{"compound": "LaNdAl₂O₆", "space_group": "R32", "method": "HSE06", "D_calc [g cm⁻³]": 6.72, "energy above the lowest-energy combination of other phases [meV per atom]": 2}